Computed values

H_i in a-In-Ga-Mg-O (In:Ga:Mg = 1:1:1), charge state -1, H bonded to In (1.81 Å) and Mg (1.90 Å), closest O 2.38 Å away from H / r2SCAN (remark: a learned potential made the glass; this method's wavenumbers just missed their lab check) / highest harmonic wavenumber of H 1598 cm^-1 / Bader charge of H -0.56 e